With PBE, we obtain for a sheet of WMoO4 (space group Cm) (1 layer) an E_vac − E_VBM of 6.6 eV.